Simulation summary

Crystal & Symmetry & System & Method & Remark & low-temperature effective formation energy at exact stoichiometry [eV] \\
\hline
cubic PtAl & P2$_{1}$3 & Pt$_{\mathrm{Al}}$ center & PBEsol + dilute-defect thermodynamics & not checked against measurements & 1.56 \\
trigonal Ni$_{2}$Al$_{3}$ & P-3m1 & Ni$_{\mathrm{i}}$ center & r²SCAN + dilute-defect thermodynamics & not checked against measurements & 0.61 \\
cubic Al$_{3}$Li & Pm-3m & Al$_{\mathrm{i}}$ center, having pushed one Li off its site & RPBE + dilute-defect thermodynamics & not checked against measurements; defects are too plentiful for the dilute model & 2.20 \\
W5Si3 & I4/mcm & interstitial W, having pushed one Si off its site & RPBE + dilute-defect thermodynamics & not checked against measurements; may not be converged with the cell's size & 5.09 \\
tetragonal Al$_{3}$Nb & I4/mmm & Al$_{\mathrm{Nb}}$ center, D022 structure & PBEsol + dilute-defect thermodynamics & not checked against measurements & 2.53 \\
cubic NiSi$_{2}$ & Fm-3m & Si$_{\mathrm{i}}$ center, having pushed one Ni off its site & PBEsol + dilute-defect thermodynamics & not checked against measurements; the real crystal may never be dilute in its defects & 3.77 \\
orthorhombic RhSi & Pnma & Rh$_{\mathrm{i}}$ center & r²SCAN + dilute-defect thermodynamics & not checked against measurements; may depend on the cell's size & 3.20 \\
Al3Zr & I4/mmm & Al on Zr's site, D023 structure & RPBE + dilute-defect thermodynamics & not checked against measurements & 1.84 \\